Al<sub>2</sub>Ga<sub>3</sub>NP<sub>4</sub> [Cm] was studied in DFT (PBEsol), where its V/N equals 18 Å^3/atom.

The (10-10) surface of HfCoAl [P-62m] (17.7 Å film) was studied in SCAN+rVV10, where its density of states within about 0.2 eV of the Fermi energy equals 0.763 states/eV per atom.

Rh substituting for Co in MnCo2Al [Fm-3m] (1 in 16) was studied in DFT (PBEsol), where its substitution energy E<sub>sub</sub> equals -0.4 eV.

Within PET-OMat-S (machine-learned potential), CuMoNi<sub>3</sub>Ru<sub>3</sub> [Pmm2] is found to have a Voigt–Reuss–Hill shear modulus of 87.35 GPa, a polycrystalline Young's modulus (Hill) of 231.1 GPa, a maximum zone-centre vibrational frequency of the computational cell of 265.2 1/cm, a MoRu<sub>4</sub>Ni<sub>3</sub>–MoCu<sub>4</sub>Ni<sub>3</sub> mixing energy (Pmm2 endmembers as reference) of -16.87 meV atom⁻¹, a Poisson's ratio ν<sub>H</sub> in the Hill approximation of 0.323 and an aggregate compressional wave velocity V<sub>P</sub> of 5.683 km s⁻¹.

Selenium at the oxygen position in cubic perovskite O<sub>3</sub>SiSr (1 out of 24) was studied in r2SCAN meta-GGA, where its substitution energy E<sub>sub</sub> equals 7.2 eV.

a (100)-oriented FePt<sub>4</sub> surface [I4/m] (12.2 Å thick film) was studied in HSE06 hybrid DFT, where its work function equals 5.1 eV.

Within DFT (PBEsol), a (100) film of LaAuGaAl2 (about 9 Å thick ({100} on the underlying tetragonal axes), with Sn for the outermost Al) is found to have a mean nearest-neighbour distance of 2.699 Å, a thickness between the outermost atoms of 7.398 Å and a substituent–host NN distance in the slab of 2.689 Å.

Within OFR2, antimony at the aluminum position in Al<sub>2</sub>Ru [I4/mmm] (1 out of 32) (remark: doubtful: it includes the strain energy of another functional's geometry) is found to have a substitution energy E<sub>sub</sub> of 2.2 eV.

Within rVV10, antimony at the bismuth position (site 2 of 4) in Bi<sub>4</sub>GeS<sub>7</sub> [Cm] (1 out of 12) is found to have a substitution energy E<sub>sub</sub> of 0.3 eV.

Ag<sub>5</sub>Cu<sub>3</sub> [I4mm] was studied in HSE06 hybrid DFT, where its density of states within about 0.2 eV of the Fermi energy equals 0.214 states/eV per atom.

Within r2SCAN meta-GGA, copper at the iron position (next to 8 Fe) in D03 Fe<sub>3</sub>Ga (1 out of 24) (remark: doubtful) is found to have a substitution energy E<sub>sub</sub> of 0.5 eV.

Within r2SCAN meta-GGA, a (11-20)-oriented ordered Ta<sub>0.5</sub>Nb<sub>0.5</sub>C surface [R3m] (7.7 Å thick film) is found to have a mean nearest-neighbour distance of 2.122 Å, a z<sub>max</sub> − z<sub>min</sub> of the slab's atomic positions of 6.260 Å and a shortest interatomic distance of 2.058 Å.